Calculated properties

Compound; Case; Functional; Remark; Result
a-Ga-Zn-O (cation ratio Ga:Zn = 1:2); "Zn atom (bonded to 4 O; 3.33 Å from the defect) at an O vacancy with one H 3.9 Å away (charge -1; as H on metal; the missing O was bonded to 1 Ga and 3 Zn; the metals nearest to the vacant site are Zn at 1.5 Å, Zn at 1.6 Å, Zn at 1.8 Å, Zn at 2.0 Å and Zn at 3.3 Å)"; DFT (r2SCAN); "such values missed their lab check; a learned potential made the glass; metals trap two of the electrons, and in HSE06 such forms are almost never as stable as charge +1"; "quadrupole coupling C_Q of ⁶⁷Zn 12.3 MHz; field-gradient asymmetry η 0.69"
amorphous phase of In-Ga-Zn-O with 1:3:6 cation stoichiometry; "Zn atom (bonded to 4 O; 3.59 Å from the defect) at interstitial H (charge -1; as a hydroxyl; nearest metals Zn at 2.4 Å, Ga at 2.4 Å, Ga at 2.6 Å, Ga at 2.8 Å and Zn at 3.1 Å)"; LAK on r²SCAN geometries; "such values missed their lab check; a learned potential made the glass; metals trap two of the electrons, and in HSE06 such forms are almost never as stable as charge +1"; quadrupole coupling C_Q of ⁶⁷Zn -18.0 MHz
a-In-Zn-O (cation ratio In:Zn = 2:1); Zn atom (bonded to 4 O at 1.88 to 1.99 Å), quenched sample no. 7, free of defects; r²SCAN with semicore states; "such values missed their lab check; a learned potential made the glass"; quadrupole coupling C_Q of ⁶⁷Zn -22.4 MHz
a-Ga-Zn-O (cation ratio Ga:Zn = 1:1); Zn atom (bonded to 4 O at 1.87 to 2.28 Å), quenched sample no. 4, free of defects; r²SCAN with semicore states; "such values missed their lab check; a learned potential made the glass"; quadrupole coupling C_Q of ⁶⁷Zn 38.3 MHz
a-In-Zn-O (cation ratio In:Zn = 1:5); "Zn atom (bonded to 4 O; 3.23 Å from the defect) at an O vacancy holding one H (charge +1; as H on metal; the missing O was bonded to 4 Zn; nearest metals Zn at 1.9 Å, Zn at 1.9 Å, Zn at 2.1 Å, Zn at 2.6 Å and Zn at 3.2 Å)"; DFT (r2SCAN); "such values missed their lab check; a learned potential made the glass"; "quadrupole coupling C_Q of ⁶⁷Zn 17.1 MHz; field-gradient asymmetry η 0.73"
amorphous InGaZnO4 cooled from the melt at 3 K/ps; "Zn atom (bonded to 5 O; 3.22 Å from the defect) at an O vacancy (charge 0; the missing O was bonded to 2 In and 1 Ga; nearest metals In at 1.4 Å, In at 2.3 Å, Ga at 2.4 Å, In at 3.1 Å and Zn at 3.2 Å)"; LAK on r²SCAN geometries; "such values missed their lab check; a learned potential made the glass"; quadrupole coupling C_Q of ⁶⁷Zn -17.5 MHz
a-Ga-Zn-O (cation ratio Ga:Zn = 1:5); "Zn atom (bonded to 5 O; 4.00 Å from the defect) at an O vacancy (charge +2; the missing O was bonded to 1 Ga and 2 Zn; nearest metals Ga at 2.4 Å, Zn at 2.7 Å, Zn at 2.7 Å, Zn at 2.7 Å and Zn at 2.8 Å)"; LAK on r²SCAN geometries; "such values missed their lab check; a learned potential made the glass"; quadrupole coupling C_Q of ⁶⁷Zn -21.1 MHz
amorphous In-Ga-Zn oxide (In:Ga:Zn = 4:1:1); "Zn atom (bonded to 4 O; 3.55 Å from the defect) at an O vacancy (charge 0; the missing O was bonded to 2 In, 1 Ga and 1 Zn; nearest metals Zn at 1.7 Å, Ga at 2.0 Å, In at 2.4 Å, In at 2.6 Å and Ga at 3.2 Å)"; DFT (r2SCAN); "such values missed their lab check; a learned potential made the glass"; "quadrupole coupling C_Q of ⁶⁷Zn -17.2 MHz; field-gradient asymmetry η 0.58"